[PBE0@PBE] α-cristobalite silica: calculated largest eigenvalue gap in the neighborhood of the Fermi level = 8.173 eV, calculated occupied-unoccupied gap = 8.173 eV [experiment: SiO2 (phase not stated): band gap 9.0 eV (indirect)]
[r2SCAN+D3(BJ)] MgZn₅O₆ (magnesium zinc oxide) (Cm), Ag(Zn) defect (site 5 of 5), 1/15 substitution: calculated largest eigenvalue gap in the neighborhood of the Fermi level = 1.189 eV, calculated occupied-unoccupied gap = 0.000 eV
[PBE0@PBE] lonsdaleite (carbon) (P6₃/mmc): calculated largest eigenvalue gap in the neighborhood of the Fermi level = 4.999 eV, calculated occupied-unoccupied gap = 4.999 eV [experiment: C (diamond, Fd-3m): band gap 5.45 eV]
[HSEsol] ScAlSb2 (R3m), neutral Sc-on-Al antisite, 28-atom cell: calculated largest eigenvalue gap in the neighborhood of the Fermi level = 1.645 eV, calculated occupied-unoccupied gap = 1.645 eV